compound, system, method, remark, quadrupole coupling C_Q of ⁷¹Ga [MHz]
a-Ga-Zn-O (cation ratio Ga:Zn = 1:1), "Ga atom (bonded to 4 O; 3.86 Å from the defect) at an O vacancy (charge +2; the missing O was bonded to 1 Ga and 2 Zn; nearest metals Zn at 1.9 Å, Ga at 2.4 Å, Zn at 2.4 Å, Ga at 2.7 Å and Zn at 2.8 Å)", HSE06 on r2SCAN geometries, such values missed their lab check; a learned potential made the glass, 21.9